- Zn3CdSeTe3 (Amm2), +0.5% (010) biaxial strain: HSE06 computed band gap 1.8 eV
- ZrHfY2N2O4 (C2): HSE06 computed band gap 3.6 eV
- In4HgSb4S (R3m), +2% [1-100] uniaxial strain: r²SCAN-L computed band gap 0.0 eV
- PtAg2 (Cmcm): HISS computed band gap 0.0 eV
- Zn6AuPdIr4 (I4/mmm), uniaxially strained by +2% along [001], zero transverse strain: HSEsol computed band gap 0.0 eV
- PtScLiSi (F-43m): HSE06 computed band gap 1.6 eV
- Hg4Cd3ZnMg4 (P-43m): HSE06 computed band gap 0.0 eV
- Sn3ZrS7Se (P3m1): LDA computed band gap 0.6 eV